Calculated properties

compound, symmetry, system, functional, remark, result
(01-12) rhombohedral CrSn3P6O24 surface, R3, "terminated by O over a half-occupied layer of O and O and, on the other side, terminated by a half-occupied layer of O over O", r2SCAN meta-GGA, -, average surface energy 0.79 J/m²; azimuthally averaged mean surface stress (tensile > 0) 1.1 N/m
(011) orthorhombic Sr2SiO4 surface, Fddd, "terminated by Sr over O, from the bulk band edges", r2SCAN meta-GGA, -, ionization energy 5.68 eV
3R-CaSi2, -, "neutral vacancy on the calcium sublattice (VCa), Ca-rich", r2SCAN meta-GGA, -, energy of formation with atoms fixed at their unrelaxed positions 2.65 eV
Cd0.486Zn0.514Te, F-43m, chemically disordered alloy, r2SCAN+rVV10, -, mean Cd–Te NN distance 2.81 Å; mean Zn–Te NN distance 2.65 Å
CdZnSe2, I-42d, Eu on Cd's site, r2SCAN+rVV10 with HSE06 band edges, -, (+1/0) CTL above the VBM 0.62 eV; (+1/0) CTL below the CBM 1.28 eV
beta-Ga2O3, C2/m, Ca on Ga's site next to Sn on Ga's site, PBE0, -, (+1/0) CTL above the VBM 0.85 eV
(100) orthorhombic Sn8NiLa4 surface, Pmm2, terminated by a half-occupied layer of La2Sn4 over La2NiSn4, r2SCAN meta-GGA, -, average surface energy 0.89 J/m²; azimuthally averaged mean surface stress (tensile > 0) 0.9 N/m
Na2Li(NH2)3, P42/m, interstitial N, DD-RSH-CAM, -, (+1/0) CTL above the VBM 2.69 eV; (+1/0) CTL below the CBM 3.50 eV; (0/-1) CTL above the VBM 5.21 eV; (0/-1) CTL below the CBM 0.99 eV
delafossite InCuO2, -, "oxygen interstitial (O_i), at the allowed chemical potentials that minimize its formation energy", r2SCAN with HSE06 band edges, -, E_form at the VBM (q = +1) 0.26 eV; E_form at the VBM (q = 0) 0.91 eV; E_form at the VBM (q = -1) 2.86 eV
WSeS, P-6m2, "V on W's site, site 1a at 0 0 0, in the growth that favours it most", r2SCAN+rVV10 with HSE06 band edges, further charges may be stable, E_form at the VBM (q = 0) 0.43 eV; E_form at the VBM (q = -1) 0.53 eV
EuDyCuS3, Pnma, "(100) surface, ending in S over Dy and S", r2SCAN meta-GGA, 4f levels left out, mean in-plane tensile surface stress 0.0 N/m
periclase (MgO), -, fluorine–sodium complex (FO–NaMg), r2SCAN meta-GGA, -, Eb (> 0 is attractive) for F_O⁺¹ + Na_Mg⁻¹ → (F_O-Na_Mg)⁰ 0.79 eV